First-principles data

compound  symmetry  case  functional  remark  theoretical minimum direct band gap [eV]  measured
ordered MgS₀.₈Se₀.₂ (100)  I4/mmm  film thickness 7.4 Å  HISS  -  2.492  -
Bi₂SSe₂  R3m  2D slab, 3 layers thick  HSE06+D3  -  0.855  -
Pb₃Se₂Te (112̄0)  P3̄m1  film thickness 8.8 Å  HSE06 hybrid DFT  -  1.705  -
ordered Cd₀.₂Hg₀.₄Zn₀.₄Te (100)  I4̄m2  film thickness 6.7 Å  HSE06 hybrid DFT  -  1.701  -
ordered AgGe₀.₅Si₀.₅S₂ (110)  Pmn2₁  film thickness 10.3 Å  HSE06 hybrid DFT  -  2.925  -
HgGeSe (110)  Pmn2₁  film thickness 9.9 Å  DFT-LDA  -  0.786  -
CdSbO₂Cl (010)  P2₁/m  film thickness 12.0 Å  HISS+SOC  -  4.004  -
AlGa₂P₃ (010)  Cc  film thickness 5.8 Å  vdW-DF-cx  -  0.625  -
ordered GaTe₀.₃₇₅Se₀.₆₂₅  Cm  2D slab, layer count 1  HISS  -  2.686  -
CdI2-type SiS₂  P3̄m1  -  DFT-LDA  -  1.859  -
ordered Cd₀.₈Zn₀.₂S₀.₈Te₀.₂  I4̄m2  -  r2SCAN+SOC  -  0.758  -
SrLaCuSe3  P21/m  -  HISS+SOC  -  1.812  -
Hf2SnS4Se2  Cm  sheet, 2 layers  sX-LDA  -  1.625  -
laurionite-type BaHOCl  -  -  GLLB-SC  -  9.007  -
TaRb₃Se₂Po₂ (110)  Fmm2  film thickness 12.7 Å  HSE12  -  2.513  -
Be₂SrN₂ (100)  I4/mcm  film thickness 11.2 Å  HSE12  -  3.104  -
AgCl (110)  P4₂/mnm  film thickness 22.5 Å  OFR2  doubtful: the cells may differ in a second way, such as a distortion that only some of them made, so their differences needn't come from the stated change  1.212  bulk AgCl (Fm-3m): smallest direct gap 5.15 eV
ZrCaP₂  -  (112̄0) surface slab, thickness: approx. 9 Å, indexing: ordered cell, substitution: Cd for outermost Ca  HSE06 hybrid DFT  -  0.362  -
NaH₃ZnO₃ (110)  P4₂bc  film thickness 7.6 Å  HSE06 hybrid DFT  -  5.001  -
Al₂SiSe (110)  I4̄2d  film thickness 8.0 Å  HSE06 hybrid DFT  -  1.491  -
TiWO₄ (110)  I4₁md  film thickness 4.7 Å  HSE12  doubtful  1.075  -
MgRb₂HF₃  -  (100) surface slab, ~10 Å slab cut parallel to {100} of the tetragonal parent structure, with K occupying the outermost Rb sites  HSEsol  -  5.035  -
Zn₂SiO₄ (101)  I4̄2m  film thickness 12.1 Å  HSE12  -  5.255  bulk Zn2SiO4 (willemite, R-3): band gap 5.4 eV
Zn₂MgSSe₂ (112̄0)  P3m1  film thickness 4.0 Å  r2SCAN meta-GGA  -  3.118  -